Q: What does HSE06 on r2SCAN geometries give for an In atom (neighbours O at 2.05, 2.12, 2.23 and 2.26 Å; nearest metal Ga at 3.11 Å; 2.0 Å from the defect) with the most spin in its sphere at an O vacancy with one H 3.9 Å away (charge 0; as H on metal; the missing O was bonded to 1 In, 2 Ga and 1 Zn; the metals nearest to the vacant site are In at 2.0 Å, Zn at 2.3 Å, Zn at 2.4 Å, In at 2.6 Å and Zn at 3.5 Å) in reduced-density amorphous InGaZnO4 (ρ = 5.24 g cm⁻³) (remark: not checked against measurements; a learned potential made the glass; it may ionize in a larger cell; this method's Ga and In couplings were 30 to 70% too small in two measured radicals; the isotropic part lacks core polarization; this form is never the stable one in HSE06)?
A: The A_iso(¹¹⁵In) is 3565 MHz, the smallest-magnitude principal value of the ¹¹⁵In hyperfine tensor is 3497 MHz, the ¹¹⁵In hyperfine coupling tensor principal component (intermediate in magnitude) is 3502 MHz and the ¹¹⁵In HFCC (largest-magnitude principal component) is 3697 MHz.

Q: What does PBEsol ΔSCF on r2SCAN+rVV10 geometries give for an F atom (bonded to S; one of 5 alike) of intact adsorbed SF6 on hydroxyl-covered monoclinic ZrO2(-111) with a bridging OH density of 4.5 × 10¹⁴ cm⁻² (areal coverage of 0.75 per square nanometer) (remark: not checked against measurements; less sure, as electrons probably drifted into a level that the hole pulls down)?
A: The chemical shift ΔEb of the fluorine 1s binding energy relative to fluorine bonded to sulfur in SF6 vapour is -1.28 eV.

Q: What does binary-encounter-Bethe (BEB) theory on G0W0 levels//ωB97X-D3(BJ) give for gaseous Ru(dmbd) (name: (2,3-dimethylbutadiene)ruthenium) (remark: not checked against measurements)?
A: The total electron-impact ionization cross section at 50 eV is 25.9 Å², the total electron-impact ionization cross section at 70 eV is 26.6 Å², the total electron-impact ionization cross section at 100 eV is 25.5 Å², the total electron-impact ionization cross section at 200 eV is 19.9 Å², the total electron-impact ionization cross section at 500 eV is 11.6 Å² and the total electron-impact ionization cross section at 1000 eV is 6.97 Å².

Q: What does ωB97M-V//ωB97X-D3(BJ) give for the reactant complex of the gas-phase oxidative addition NbCp(CO)3 + SiH2Cl2 → Nb(SiH2Cl)CpCl(CO)3 (spin singlet) (remark: not checked against measurements)?
A: The enthalpy at 298 K with respect to the infinitely separated reactants is -98.8 kJ/mol.